Calculated properties

* the fourth transition state in the aqueous cleavage of the Ti-O bond of Ti(OH)3-OTi(OH)3 (a cluster model of TiO2) by H2PO4⁻, 3 further explicit waters, etchant at 1 mol/L, a path on which the metal first binds the new group; at this point: Ti-O breaks: ωB97M-V/SMD//B3LYP-D4 Ti-O Wiberg bond order (bond to the leaving group) 0.32, IAO net charge q(Ti) of the central atom 1.50 e, IAO atomic charge on the departing O atom -0.79 e
* first transition state in the aqueous cleavage of the Ti-O bond of Ti(OH)2F-OTi(OH)3 (a cluster model of TiO2) by H2O2 (keeping its O-O bond), 3 further explicit waters, etchant at 1 mol/L, a path on which the metal first binds the new group; at this point: Ti-O forms: ωB97M-V/SMD//B3LYP-D4 Ti-O Wiberg bond order (bond to the leaving group) 1.05, IAO net charge q(Ti) of the central atom 1.57 e, IAO atomic charge on the departing O atom -0.74 e, Wiberg bond index (WBI) for the incipient Ti–O bond 0.04
* the first transition state in the aqueous cleavage of the Ti-O bond of Ti(OH)2F-OTi(OH)3 (a cluster model of TiO2) by HF2⁻, 3 further explicit waters, etchant at 1 mol/L, a path on which the metal first binds the new group; at this point: Ti-F forms and H transfer: ωB97M-V/SMD//B3LYP-D4 Ti-O Wiberg bond order (bond to the leaving group) 0.96, IAO net charge q(Ti) of the central atom 1.56 e, IAO atomic charge on the departing O atom -0.76 e, Wiberg bond index (WBI) for the incipient Ti–F bond 0.05
* the transition state in the aqueous cleavage of the Ti-O bond of Ti(OH)3-OSi(OH)3 (a cluster model of a silicate of Ti) by water, 3 further explicit waters, in pure water, hydrolysis; at this point: Ti-O breaks: ωB97M-V/SMD//B3LYP-D4 Ti-O Wiberg bond order (bond to the leaving group) 0.08, IAO net charge q(Ti) of the central atom 1.54 e, IAO atomic charge on the departing O atom -0.91 e